With PBE, we obtain for ZrWC (P3m1) a softest optical mode frequency at q = 0 (negative if unstable) of 128.6 cm⁻¹.

Calculations on Bi4AsO4I (No. 12) (+1.5% strain applied along the [100] axis) with PBEsol yield an energy relative to the unstrained structure of 1.247 meV per atom and a uniaxial stress σ (positive in tension) of 1.355 GPa.

Calculations on Ta3NbS10 (P4mm) with PBE yield a formation energy from the elements of -0.52 eV per atom.

Calculations on BaCa2F6 (No. 164) (-0.8% (0001) biaxial strain) with PET-OMAD-S+D3(BJ) (machine-learned potential) yield an energy relative to the unstrained structure of 0.642 meV per atom and an average in-plane stress (tensile positive) of -0.873 GPa.

Calculations on NiAs-type nickel(II) telluride with PBEsol yield a softest optical mode frequency at q = 0 (negative if unstable) of 101.0 cm⁻¹.

Calculations on LaLuAl2O6 (No. 14) with AM05 yield a calculated electronic band gap of 3.24 eV.

Calculations on In4P3As (Cm) (+1% biaxial strain in the (010) plane) with HSE06@PBE yield a calculated electronic band gap of 0.86 eV.

Experiment gives SrO (Fm-3m) a = 5.16 Å (cubic) and a density of 4.99 g/cm³ (rock salt, 300 K, X-ray density). With LDA, we obtain for rock-salt strontium oxide (No. 225) a lattice constant a of 5.079 Å, a ρ_calc of 5.253 g/cm³, a mean nearest-neighbour distance of 2.539 Å and a shortest Sr–X distance (X any atom) of 2.539 Å.

With PBEsol, we obtain for NiW (No. 25) a lattice constant a of 2.634 Å, a b-axis lattice constant of 3.696 Å, a length of lattice vector c of 8.076 Å, a ρ_calc of 15.37 g/cm³, a mean nearest-neighbour distance of 2.541 Å and a shortest Ni nearest-neighbour distance of 2.491 Å.

Calculations on RuPdNiSi6 (No. 156) with PBEsol yield a calculated electronic band gap of 0.00 eV.

Calculations on brookite (titanium dioxide) ([010]–[001] shear strain: +3.6%) with PBE yield an energy relative to the unstrained structure of 3.068 meV per atom and a shear component of the stress tensor of 2.474 GPa.

Calculations on Cr2AlVSe6 (No. 146) (in the Cr2AlNbSe6 lattice) with PBEsol yield a largest atomic spin magnetic moment of 2.941 μ_B.

With PBEsol, we obtain for Ti2TaVS8 (No. 35) (+0.5% (100) biaxial strain) a lattice constant a of 8.198 Å, a b-axis lattice constant of 8.311 Å, a length of lattice vector c of 6.633 Å, a ρ_calc of 4.293 g/cm³, a mean nearest-neighbour distance of 2.336 Å and a shortest V nearest-neighbour distance of 2.286 Å.

Calculations on Y3Si6N11 (No. 100) with mBJ yield a hole effective mass (harmonic mean over directions) of 1.711 m₀.

With PBE, we obtain for Pb2CoHgO4 (No. 123) (remark: doubtful: it includes the strain energy of another functional's geometry) a formation energy from the elements of -0.76 eV per atom.

Calculations on BiSb3Se3Te3 (No. 160) (-1.6% strain applied along the [100] axis) with PBE+D3 (remark: doubtful: the gap is so narrow that the bands may be inverted) yield a hole effective mass (harmonic mean over directions) of 0.108 m₀.